Simulation summary

r2SCAN+rVV10 and r2SCAN gives Ga2Se3 in I41md (remark: signs depend on the cell's orientation) a piezoelectric coefficient e15 of -0.08 C/m2, a piezoelectric coefficient e31 of -0.10 C/m2 and a piezoelectric coefficient e33 of 0.02 C/m2.
r2SCAN meta-GGA gives gallogermanate iodide sodalite (Ga3Ge3INa4O12) a single-crystal elastic constant C11 of 76.2 GPa, a single-crystal elastic constant C12 of 48.7 GPa and a single-crystal elastic constant C44 of 26.2 GPa.